Simulation summary

1. InGaZnO4 (amorphous, low density, 5.53 g/cm³), O atom (bonded to 1 In, 1 Ga and 1 Zn; to 2 Ga and 1 Zn without the defect; 3.78 Å from the defect) at an O vacancy (charge +2; the missing O was bonded to 3 In and 1 Zn; nearest metals In at 2.2 Å, In at 2.4 Å, In at 2.8 Å, In at 3.3 Å and Zn at 3.5 Å): r2SCAN meta-GGA (remark: such values missed their lab check; a learned potential made the glass; includes a lasting rearrangement of the glass) quadrupole coupling C_Q of ¹⁷O 5.88 MHz, field-gradient asymmetry η 0.06
2. amorphous InZnO_x (In/Zn = 1/2), O atom (bonded to 2 In and 1 Zn; 3.51 Å from the defect) at an O vacancy (charge +2; the missing O was bonded to 4 In; nearest metals In at 2.4 Å, In at 2.4 Å, In at 2.5 Å, In at 2.7 Å and Zn at 3.0 Å): HSE06 on r²SCAN geometries (remark: such values missed their lab check; a learned potential made the glass; the structure isn't a minimum in HSE06) quadrupole coupling C_Q of ¹⁷O 3.56 MHz